DFT results

compound & case & theory & remark & interlayer binding energy per interface [meV/Å^2] \\
\hline
5-layer WSe$_{2}$ slab with the stacking sequence AbA-BcB-CaC-AbA-BcB & anion positions in capital letters, lowest atomic plane first & optB86b-vdW & not checked against measurements; sensitive to the choice of valence shells & 24.83 \\
a 5-layer stack of WS2 in AbA BcB CaC AbA CaC stacking & sites lettered from the bottom, anions in capitals & optB86b-vdW & not checked against measurements; this method probably binds layers somewhat too strongly & 25.10 \\